AgPtCuAl (space group No. 47); HISS (remark: doubtful: the cell and its end members may not have kept one structure); energy of mixing from Pt2CuAl and Ag2CuAl in the P4/mmm structure 17.29 meV/atom